At the r2SCAN level, an O atom (bonded to 2 In, 1 Ga and 1 Zn; 2.70 Å from the defect) at an O vacancy holding two H (charge 0; as two H on metals; the missing O was bonded to 2 In and 1 Ga; nearest metals Ga at 1.8 Å, In at 2.3 Å, In at 2.4 Å, Ga at 3.2 Å and Ga at 3.4 Å) in low-density amorphous structure of InGaZnO4 at 5.24 grams per cubic centimetre (remark: such values missed their lab check; a learned potential made the glass) shows a ¹⁷O NMR quadrupolar coupling parameter C_Q of 2.60 MHz and a quadrupolar asymmetry parameter ηQ of 0.12.